Simulation summary

We ran r2SCAN meta-GGA on ZnTe (F-43m) with N replacing 1.56% of the Te atoms (2.8×10²⁰ cm⁻³) (periodic array of neutral dopants, at the undoped r2SCAN+rVV10 lattice, site symmetry -43m) (remark: not checked against measurements) and found that its average first-shell distance around nitrogen is 1.983 Å, its displacement of the N atom from its ideal lattice site is 0.00 Å and its average bond length of the replaced host atom before doping is 2.633 Å.